Simulation summary

Nb₃TaC₃ (Cmcm) was studied in r2SCAN, where its density equals 9.401 g cm⁻³, its nearest-neighbor distance averaged over all atoms equals 2.174 Å, its a-axis length equals 8.909 Å, its unit-cell edge length b equals 8.783 Å, its unit cell dimension c equals 4.476 Å and its mean Nb–neighbor distance (5 nearest neighbors) equals 2.214 Å.
Within PBEsol, Mg₃ZnGe₂O₈ (R3̄m) is found to have a density of 4.811 g cm⁻³, a nearest-neighbor distance averaged over all atoms of 1.869 Å, an a-axis length of 5.877 Å, a unit cell dimension c of 14.25 Å, a mean Mg–neighbor distance (6 nearest neighbors) of 2.068 Å and a mean Zn–neighbor distance (6 nearest neighbors) of 2.090 Å.
Zr4TiPt (Amm2) was studied in r2SCAN, where its density equals 8.263 g cm⁻³, its nearest-neighbor distance averaged over all atoms equals 2.917 Å, its a-axis length equals 3.604 Å, its unit-cell edge length b equals 4.639 Å, its unit cell dimension c equals 14.61 Å and its mean Ti–neighbor distance (14 nearest neighbors) equals 3.185 Å.
Within r2SCAN, ThZr₂O₆ (C2/m) is found to have a density of 6.402 g cm⁻³, a nearest-neighbor distance averaged over all atoms of 2.068 Å, an a-axis length of 10.69 Å, a unit-cell edge length b of 3.953 Å, a unit cell dimension c of 7.244 Å and a conventional unit cell angle β of 120.1 °.
Within r2SCAN+D3(BJ), InGa2TeSSe (Cm) is found to have a density of 4.947 g cm⁻³, a nearest-neighbor distance averaged over all atoms of 2.469 Å, an a-axis length of 17.16 Å, a unit-cell edge length b of 3.904 Å, a unit cell dimension c of 10.32 Å and a conventional unit cell angle β of 106.9 °.
Mg₂CoIrSn₂ (P4̄m2) was studied in PBEsol, where its density equals 8.019 g cm⁻³, its nearest-neighbor distance averaged over all atoms equals 2.684 Å, its mean Co–neighbor distance (12 nearest neighbors) equals 2.786 Å and its mean Ir–neighbor distance (12 nearest neighbors) equals 2.786 Å.
AlGaIn6N6As2 (Cm) was studied in r2SCAN+rVV10, where its density equals 6.333 g cm⁻³, its nearest-neighbor distance averaged over all atoms equals 2.110 Å, its a-axis length equals 11.74 Å, its unit-cell edge length b equals 7.065 Å, its unit cell dimension c equals 8.494 Å and its conventional unit cell angle β equals 130.6 °.
Within r2SCAN, ScInGa2Al3N7 (Cm) is found to have a density of 4.762 g cm⁻³, a nearest-neighbor distance averaged over all atoms of 1.932 Å, an a-axis length of 10.66 Å, a unit-cell edge length b of 3.218 Å, a unit cell dimension c of 9.768 Å and a conventional unit cell angle β of 95.54 °.
Within r2SCAN, SrLaNSe (Pca2₁) is found to have a density of 4.959 g cm⁻³, a nearest-neighbor distance averaged over all atoms of 2.602 Å, an a-axis length of 6.342 Å, a unit-cell edge length b of 10.92 Å, a unit cell dimension c of 6.179 Å and an average Sr nearest-neighbor distance of 2.729 Å.
strontium orthosilicate (Fddd) was studied in HSE06, where its density equals 4.171 g cm⁻³, its nearest-neighbor distance averaged over all atoms equals 1.883 Å, its a-axis length equals 6.419 Å, its unit-cell edge length b equals 10.23 Å, its unit cell dimension c equals 12.96 Å and its mean Si–neighbor distance (4 nearest neighbors) equals 1.644 Å. As measured, Sr2SiO4 (phase not stated) has a density of 4.506 g/cm³.
Y4CoNi3Sn2 (Cm) was studied in r2SCAN, where its density equals 6.826 g cm⁻³, its nearest-neighbor distance averaged over all atoms equals 2.624 Å, its a-axis length equals 7.712 Å, its unit-cell edge length b equals 7.551 Å, its unit cell dimension c equals 7.181 Å and its conventional unit cell angle β equals 105.6 °.
Within HSE06, ordered Sr₀.₇₅Ca₀.₂₅O₃ (C2) is found to have a density of 3.685 g cm⁻³, a nearest-neighbor distance averaged over all atoms of 1.695 Å, an a-axis length of 13.58 Å, a unit-cell edge length b of 5.920 Å, a unit cell dimension c of 6.235 Å and a conventional unit cell angle β of 117.1 °.
Within HSE06, Al₂InGaP₃Sb (Amm2) is found to have a density of 3.967 g cm⁻³, a nearest-neighbor distance averaged over all atoms of 2.420 Å, an a-axis length of 4.059 Å, a unit-cell edge length b of 8.145 Å, a unit cell dimension c of 11.48 Å and a mean In–neighbor distance (4 nearest neighbors) of 2.572 Å.
Within PBEsol, Na₂LiTeF (P4/mmm) is found to have a density of 3.553 g cm⁻³, a nearest-neighbor distance averaged over all atoms of 2.437 Å, a mean Na–neighbor distance (2 nearest neighbors) of 2.303 Å and a mean Li–neighbor distance (2 nearest neighbors) of 2.198 Å.
Ti₄NbW₃Cu₄ (I4mm) was studied in r2SCAN, where its density equals 10.21 g cm⁻³, its nearest-neighbor distance averaged over all atoms equals 2.641 Å, its a-axis length equals 4.477 Å, its unit cell dimension c equals 17.70 Å, its mean W–neighbor distance (14 nearest neighbors) equals 2.909 Å and its mean Nb–neighbor distance (14 nearest neighbors) equals 2.917 Å.
Be₂HgZnSeTe₃ (Pmm2) was studied in PBEsol, where its density equals 6.197 g cm⁻³, its nearest-neighbor distance averaged over all atoms equals 2.431 Å, its a-axis length equals 4.119 Å, its unit-cell edge length b equals 8.178 Å, its unit cell dimension c equals 5.933 Å and its mean Hg–neighbor distance (4 nearest neighbors) equals 2.713 Å.